Simulation summary

trigonal Hf3S4Se2 (P-3m1), P-3m1 configuration, 33% heteroatomic pairs | PET-MAD-S 1.6+D3(BJ) (machine-learned potential) | E_rel (reference: P-3m1 ordering, 17% unlike pairs) -0.416 meV/atom